DFT results

monoclinic AsNSr2Zn in P21/m, (10-1) face, top layer As, then Sr, from the bulk band edges by r2SCAN -> ionization energy 3.38 eV
VRh2Zn in Pmmm, (011) surface, ending in VZn over 2 Rh by r2SCAN -> outer atoms move out from slab middle (Zn) 0.13 Å, outer atoms move out from slab middle (V) -0.10 Å